Simulation summary

compound, case, theory, atoms-in-molecules (AIM) charge on Cs [e], closest Cs–O distance [angstrom]
one Cs atom on a free-standing 1H-MoS2 sheet with an O impurity on one S site of the upper surface, landing site when arriving from above, r2SCAN+rVV10, 0.91, 2.76